Calculated properties

Cu$_{2}$O$_{4}$Si (space group P2/c) by r²SCAN => heat of formation -1.65 eV/atom
In$_{2}$N$_{4}$Zn$_{3}$ (space group I4/mmm) by r²SCAN => heat of formation 0.24 eV/atom